Computed values

Crystal; Space group; System; Method; Average volume per atom [Å³/atom]
In₂AlP₃; No. 156; uniaxial strain ε = -1.6% along [0001]; DFT (PBE); 24.2